DFT results

According to HSE06 hybrid DFT, a random alloy of Si0.933Sn0.067 (Fd-3m) has a theoretical band gap with spin-orbit coupling of 1.04 eV.
At the HSE06 hybrid DFT level, a random solid solution of SrSixGe1−xO3 (x = 0.125) (No. 15) shows a theoretical band gap with spin-orbit coupling of 5.35 eV, a theoretical least direct gap of 5.47 eV and a theoretical gap bowing of 0.73 eV.
According to HSE06 hybrid DFT, a random solid solution of As2Te1.889Se1.111 (No. 12) has a theoretical band gap with spin-orbit coupling of 0.77 eV, a theoretical least direct gap of 0.97 eV and a theoretical gap bowing of 0.34 eV.
According to HSE06 hybrid DFT, a random solid solution of SnxHf1−xO2 (x = 0.881) (No. 136) has a theoretical band gap with spin-orbit coupling of 3.20 eV and a theoretical gap bowing of -0.29 eV.
According to HSE06 hybrid DFT, a random solid solution of BxGa1−xP (x = 0.933) (No. 186) has a theoretical band gap with spin-orbit coupling of 1.73 eV, a least direct gap at the points calculated of 4.17 eV and a theoretical gap bowing of 0.85 eV.
At the HSE06 hybrid DFT level, a random solid solution of MgxZn1−xSiP2 (x = 0.75) (No. 122) shows a theoretical band gap with spin-orbit coupling of 2.01 eV and a theoretical gap bowing of -0.08 eV.
At the HSE06 hybrid DFT level, a random solid solution of (SbxIn1−x)2S3 (x = 0.9375) (No. 62) shows a theoretical band gap with spin-orbit coupling of 1.79 eV.
At the HSE06 hybrid DFT level, a random solid solution of AgGa(S1−xSex)2 (x = 0.375) (No. 122) shows a theoretical band gap with spin-orbit coupling of 1.84 eV and a theoretical gap bowing of 0.29 eV.
According to HSE06 hybrid DFT, a random alloy of ZnGeAs0.214P1.786 (I-42d) has a theoretical band gap with spin-orbit coupling of 1.82 eV, a theoretical least direct gap of 1.99 eV and a theoretical gap bowing of 0.19 eV.
According to HSE06 hybrid DFT, a random solid solution of MoxW1−xSe2 (x = 0.629) (No. 160) has a theoretical band gap with spin-orbit coupling of 1.38 eV, a theoretical least direct gap of 1.92 eV, a theoretical gap bowing of 0.06 eV and a bowing with spin-orbit coupling of 0.00 eV.
According to r2SCAN+rVV10, monoclinic In4Te3Se (No. 13) has a theoretical band gap with spin-orbit coupling of 0.00 eV.
At the r2SCAN+rVV10 level, ScSnSe3 (Cmc21) shows a theoretical band gap with spin-orbit coupling of 0.00 eV.
At the HSE06 hybrid DFT level, a random solid solution of MgSixGe1−xP2 (x = 0.5) (No. 122) shows a theoretical band gap with spin-orbit coupling of 2.04 eV and a theoretical gap bowing of 0.06 eV.
According to HSE06 hybrid DFT, a random alloy of In2SiGeO7 (C2/m) has a theoretical band gap with spin-orbit coupling of 4.26 eV, a theoretical least direct gap of 4.28 eV and a theoretical gap bowing of 0.17 eV.
At the HSE06 hybrid DFT level, a random solid solution of CuAlxSc1−xO2 (x = 0.633) (No. 166) shows a theoretical band gap with spin-orbit coupling of 3.56 eV, a theoretical least direct gap of 3.76 eV and a theoretical gap bowing of 0.71 eV.
According to HSE06 hybrid DFT, a random alloy of Al1.958Lu0.042O3 (R-3c) has a theoretical band gap with spin-orbit coupling of 7.55 eV, a theoretical gap bowing of 8.41 eV and a bowing with spin-orbit coupling of 24.95 eV.